Calculated properties

crystal	symmetry	method	result
Cd3SiO5	P4/nmm, no. 129	DFT (r2SCAN)	hole polaron level above the VBM 1.26 eV; self-trapped hole (STH) binding energy 0.40 eV; energy level above the VBM of a hole self-trapped on O 1.26 eV
Ta2Bi2CaO9	Cmc21, no. 36	DFT (r2SCAN)	hole polaron level above the VBM 1.31 eV; self-trapped hole (STH) binding energy 0.519 eV
monoclinic LiVO3	C2/c	r2SCAN+rVV10	hole polaron level above the VBM 2.24 eV; self-trapped hole (STH) binding energy 0.895 eV
MgBaO2	P3121, no. 152	DFT (r2SCAN)	hole polaron level above the VBM 1.45 eV; self-trapped hole (STH) binding energy 0.54 eV; energy level above the VBM of a hole self-trapped on O 1.45 eV
H14SiC4N2F6	P-1	r2SCAN+rVV10	hole polaron level above the VBM 3.63 eV; self-trapped hole (STH) binding energy 1.33 eV
LaB3O6	C2/c	DFT (r2SCAN)	hole polaron level above the VBM 1.98 eV; self-trapped hole (STH) binding energy 0.64 eV; energy level above the VBM of a hole self-trapped on O 1.98 eV
SiC6P2H18Cl4	P21/c, no. 14	r2SCAN+rVV10	hole polaron level above the VBM 3.03 eV; self-trapped hole (STH) binding energy 0.858 eV
ScO2	C2/m, no. 12	DFT (r2SCAN)	hole polaron level above the VBM 1.65 eV; self-trapped hole (STH) binding energy 0.615 eV
CaFe2O4-type Ga2CaO4	-	DFT (r2SCAN)	hole polaron level above the VBM 1.96 eV; self-trapped hole (STH) binding energy 0.73 eV
rock-salt CaO	-	DFT (r2SCAN)	hole polaron level above the VBM 1.09 eV; self-trapped hole (STH) binding energy 0.178 eV
Rb2LiVO4	Cmc21	DFT (r2SCAN)	hole polaron level above the VBM 1.38 eV; self-trapped hole (STH) binding energy 0.55 eV
K2ZnN4H8	P21/c, no. 14	DFT (r2SCAN)	hole polaron level above the VBM 1.77 eV; self-trapped hole (STH) binding energy 0.76 eV